DFT results

DFT (PBEsol) gives a (110)-oriented film of TaC (thickness of about 9 Å, with substitution of the outermost Ta by Nb) a vacuum work function of 3.9 eV.

DFT (PBEsol) predicts that a sheet of ZrSnSe4 has a vacuum work function of 5.7 eV.

DFT (PBEsol) predicts that the (110) surface plane of CoCuAl<sub>2</sub> (#123) (film thickness 8.1 Å) has a vacuum work function of 4.8 eV.

DFT (PBE) predicts that the (100) surface plane of YAl<sub>2</sub>N<sub>3</sub> (#11) (film thickness 16.7 Å) has a vacuum work function of 3.0 eV.